First-principles data

Q: What does PET-OMat-S+D3(BJ) (machine-learned potential) give for Sr₂ZrTiO₆ (P4/mmm, tetragonal) (P4/mmm-type order, 33% pairs of dissimilar atoms)?
A: The relative energy E_rel (reference: Fm3̄m ordering) is 19.29 meV atom⁻¹.

Q: What does AM05 give for K₂NaScF₆ (P4/mmm, tetragonal) (P4/mmm-type order, 67% pairs of dissimilar atoms)?
A: The relative energy E_rel (reference: Fm3̄m ordering) is 56.36 meV atom⁻¹.

Task: estimate the optB88-vdW result for Ru2CoSn (P4/mmm) (remark: doubtful: it includes the strain energy of another functional's geometry).
Answer: relative energy E_rel (reference: Fm3̄m ordering) 75.30 meV atom⁻¹

Q: What does r²SCANh give for Ca₂TiSiO₆ (P4/mmm, tetragonal) (P4/mmm-type order, 33% pairs of dissimilar atoms) (remark: doubtful: it includes the strain energy of another functional's geometry)?
A: The relative energy E_rel (reference: Fm3̄m ordering) is 63.66 meV atom⁻¹.

Task: estimate the DFT-PBEsol result for ScPb₂SbO₆ (P4/mmm, tetragonal) (P4/mmm-type order, 33% pairs of dissimilar atoms).
Answer: relative energy E_rel (reference: Fm3̄m ordering) 67.20 meV atom⁻¹

Q: What does DFT-PBEsol give for Cs₂HgSe (Pm3̄m, cubic)?
A: The relative energy E_rel (reference: Fm3̄m ordering) is 70.83 meV atom⁻¹.

Task: estimate the DFT-PBE result for Cs₂AgYF₆ (P4/mmm, tetragonal) (P4/mmm-type order, 33% pairs of dissimilar atoms).
Answer: relative energy E_rel (reference: Fm3̄m ordering) 43.29 meV atom⁻¹

Q: What does DFT-PBE give for Cs₂LiSbCl₆ (P4/mmm, tetragonal) (P4/mmm-type order, 33% pairs of dissimilar atoms) (remark: doubtful: it includes the strain energy of another functional's geometry)?
A: The relative energy E_rel (reference: Fm3̄m ordering) is 55.38 meV atom⁻¹.